Computed values

At the r2SCAN level, N at the Rh Σ11 (113) symmetric tilt GB with [1-10] tilt axis (fcc) (most stable solute configuration, Γ = 1/0.84 atoms/nm²) shows a nearest Rh neighbor distance of the N solute of 1.91 Å, an atoms-in-molecules (AIM) charge of the N solute atom of -0.87 e and a site volume of the N solute from Voronoi tessellation of 9.3 Å3.